Simulation summary

## Sc3InO6 (Pcca)
r²SCAN results
volume: 12 Å³ per atom

## Cs3GaSb2 (Immm), temperature: 300
Boltzmann equation in PET-MAD, on a structure that the potential relaxed and DFT didn't results
share of the lattice thermal conductivity that is tunnelling between modes at 300 K by the Boltzmann equation in a learned potential: 24.00 %
share of the heat-carrying phonons' scattering that is by four-phonon collisions at 300 K by the Boltzmann equation in a learned potential: 20.0 %
free path beyond which half of the heat is carried at 300 K by the Boltzmann equation in a learned potential: 9.1 nm
lattice thermal conductivity along a at 300 K by the Boltzmann equation in a learned potential: 0.31 W/(m K)
lattice thermal conductivity along b at 300 K by the Boltzmann equation in a learned potential: 0.32 W/(m K)
lattice thermal conductivity along c at 300 K by the Boltzmann equation in a learned potential: 0.20 W/(m K)

## Sr6PbFe4O10Br4Cl2 (P-4m2)
r2SCAN+U results
density: 4.80 g/cm³
energy above competing phases: 48 meV/atom

## KCaCrO4F (P21/c), temperature: 300
Boltzmann equation in r2SCAN results
mean width of the phonons, as a share of their frequency, at 300 K by the Boltzmann equation in r2SCAN: 10.94 %